Relaxed structures from a DFT study of Y on Hf's site next to a vacancy of O in HfO2 (Pca21); on the O site with 3 Hf at a mean 2.10 Å

They can include metastable forms, forms that only their symmetry keeps from distorting, and reference structures, such as a clean host or a free molecule. Many lattices were held, and may come from another functional. Learned potentials proposed many of the starting structures, and made any amorphous part.

A supercell with the defect (47 Hf, 95 O and 1 Y atoms, charge +2, net moment 1 μB), relaxed in HSE06:
143
Lattice="-5.2461 -10.0602 5.0588 -5.2461 5.0301 -10.1176 5.2461 -5.0301 -10.1176" pbc="T T T"
Hf -0.179 -1.221 -17.657
O -1.425 -4.84 -16.45
O -1.4 0.185 -16.402
O -0.723 -2.194 -15.878
Hf -2.485 -6.186 -15.22
Hf 0.165 -3.879 -15.166
Hf -2.448 -1.177 -15.156
O -3.876 -5.208 -13.924
O -1.234 -4.876 -13.91
O -3.834 -0.184 -13.916
O -1.207 0.178 -13.891
O -2.066 -7.255 -13.404
O -4.55 -2.859 -13.373
O 0.716 -2.862 -13.373
O -1.916 -2.178 -13.353
O -4.313 -7.734 -13.268
Hf 2.455 -3.87 -12.68
Hf -2.751 -8.995 -12.553
Hf -0.162 -6.163 -12.626
Hf -5.447 -6.083 -12.608
Hf -2.797 -3.85 -12.632
Hf -0.174 -1.179 -12.636
Hf -2.793 1.172 -12.632
O -4.033 -5.205 -11.368
O 1.198 -5.191 -11.393
O 3.806 -4.853 -11.405
O -1.415 -4.841 -11.383
O -4.032 -0.189 -11.384
O -1.418 0.186 -11.369
O -4.036 -10.261 -11.336
O -1.389 -9.907 -11.33
O -5.965 -7.219 -10.909
O -0.73 -7.203 -10.877
O 2.037 -2.841 -10.878
O -5.951 -2.171 -10.85
O -3.309 -7.924 -10.758
O -3.323 -2.857 -10.835
O -0.673 -2.172 -10.831
O -3.316 2.15 -10.816
Hf -2.462 -11.272 -10.068
Hf -5.074 -8.875 -10.083
Hf 0.188 -8.846 -10.15
Hf -2.456 -6.211 -10.098
Hf 2.805 -6.212 -10.105
Hf 0.188 -3.851 -10.108
Hf -5.066 -3.833 -10.081
Hf -2.448 -1.173 -10.106
Hf -5.067 1.173 -10.109
O 1.411 -5.201 -8.859
O -6.456 -4.849 -8.851
O -1.183 -4.837 -8.857
O -3.839 -0.207 -8.851
O -6.46 0.176 -8.861
O -3.823 -10.256 -8.805
O -1.208 -9.816 -8.843
O -3.83 -5.214 -8.845
O 3.985 -4.944 -8.763
O -1.227 0.184 -8.841
O 0.853 -2.759 -8.393
O -1.856 -12.236 -8.273
O -4.521 -7.896 -8.265
O 0.716 -7.88 -8.34
O -7.139 -7.219 -8.331
O -1.921 -7.198 -8.297
O 3.336 -7.246 -8.315
O -4.53 -2.86 -8.292
O -7.159 -2.177 -8.332
O -1.882 -2.199 -8.314
O -4.54 2.15 -8.294
Hf -0.092 -11.138 -7.76
Hf -2.805 -8.885 -7.551
Hf 2.453 -8.872 -7.582
Hf -5.421 -6.188 -7.58
Hf -0.174 -6.212 -7.589
Hf -8.059 -3.852 -7.578
Hf -2.788 -3.864 -7.569
Hf 2.49 -3.889 -7.596
Hf -5.429 -1.177 -7.583
Hf -0.19 -1.172 -7.562
Hf -2.803 1.164 -7.582
O 1.167 -10.228 -6.354
O -4.079 -10.224 -6.286
O -1.385 -10.245 -6.284
O -9.201 -5.287 -6.346
O -4.023 -5.237 -6.319
O 1.229 -5.216 -6.34
O -1.396 -4.866 -6.326
O -6.648 -4.81 -6.306
O -4.045 -0.197 -6.32
O -1.415 0.178 -6.319
O -8.715 -2.717 -5.901
O 1.9 -7.892 -5.772
O -0.75 -7.282 -5.832
O -5.96 -7.178 -5.78
O -3.346 -2.871 -5.771
O 1.923 -2.838 -5.837
O -6.001 -2.174 -5.761
O -0.717 -2.193 -5.795
O -3.333 2.157 -5.758
O -3.306 -7.937 -5.738
Hf -2.459 -6.198 -5.053
Hf -5.087 -3.861 -5.054
Hf 0.188 -3.857 -5.06
Hf -2.456 -1.188 -5.052
Y 0.153 -13.975 -4.996
Hf -2.649 -11.182 -4.952
Hf -5.125 -8.853 -5.042
Hf 0.168 -8.883 -5.033
Hf -7.705 -6.203 -5.048
O -1.295 -9.833 -3.782
O -3.843 -5.205 -3.802
O -6.465 -4.851 -3.765
O -1.207 -4.843 -3.815
O -3.852 -0.207 -3.799
O -1.22 0.174 -3.8
O -3.89 -10.2 -3.74
O -9.078 -5.233 -3.725
O -1.636 -12.37 -3.526
O 0.724 -2.846 -3.268
O -1.923 -2.178 -3.255
O -4.548 -7.868 -3.242
O -7.161 -7.21 -3.231
O -1.923 -7.166 -3.237
O -4.608 -2.85 -3.237
Hf -2.817 -8.821 -2.492
Hf -5.417 -6.209 -2.503
Hf -0.166 -6.184 -2.53
Hf -2.801 -3.857 -2.54
Hf -0.165 -1.178 -2.516
O -4.036 -10.243 -1.255
O -1.42 -9.868 -1.257
O -4.023 -5.204 -1.274
O -1.401 -4.824 -1.283
O -3.341 -7.874 -0.707
O -5.951 -7.197 -0.682
O -3.336 -2.839 -0.746
O -0.695 -2.161 -0.71
Hf -2.463 -11.235 0.022
Hf -5.086 -8.901 0.009
Hf -2.417 -6.198 -0.016
O -3.833 -5.204 1.228
O -3.84 -10.23 1.26
O -4.568 -7.89 1.813
